Crystal & Symmetry & Functional & Formation energy [eV atom⁻¹] \\
\hline
K4BeBi2 & #166 & r2SCAN+rVV10 & -0.4 \\
La4MgCo & C2/c & r2SCAN meta-GGA & 0.0 \\
Ba8Bi5Br & #82 & r2SCAN+rVV10 & -1.4 \\
RbCdPuBr6 & P-31c & r2SCAN+U & -1.7 \\
Hf4SnPN2 & P-6m2 & r2SCAN meta-GGA & -1.3 \\
Na2LiNiF6 & I4/mmm & r2SCAN+U & -2.6 \\
Mg4Pd3Zn & P4/mmm & r2SCAN meta-GGA & -0.6 \\
Cu2Au8Ga & #12 & r2SCAN meta-GGA & 0.0 \\
Li2MnI4 & #121 & r2SCAN+U+rVV10 & -1.1 \\
V4MoMn & P4/mmm & r2SCAN meta-GGA & -0.1 \\
Y2AgSi2 & #127 & r2SCAN meta-GGA & -0.7 \\
Cs3UPu2S6 & #12 & r2SCAN+rVV10 & -1.9 \\
CuMg2V2O8 & P21/c & r2SCAN meta-GGA & -2.5 \\
KIn(SeO3)2 & #62 & r2SCAN meta-GGA & -1.4 \\
Ac4Bi2N2S & #12 & r2SCAN+rVV10 & -1.5 \\
InNpO4(OH)2 & #2 & r2SCAN meta-GGA & -1.9 \\